Calculated properties

When Fe2Pt3Al (P-3m1) is calculated with r²SCAN, the modulus of elasticity in shear is 91 GPa and the elastic modulus is 238 GPa.
When KSbO3-type KBiO3 is calculated with r²SCAN, the density is 5.83 g/cm3, the energy relative to the most stable decomposition products is 6 meV/atom and the cohesive energy (E_coh) is 3.61 eV per atom.
When Mg3CdO4 (010) (Pmn21) is calculated with r²SCAN, the ionization potential is 5.71 eV.
When L12 TaCo3 (Pm-3m) (double counting: fixed, kelvin: 600) is calculated with r²SCAN+DMFT at 600 K with a fixed double counting, the magnetic-ion contribution to the states at the poorer edge of the DMFT gap (0 if there is no gap or a wide band sets it) is 0.00 %.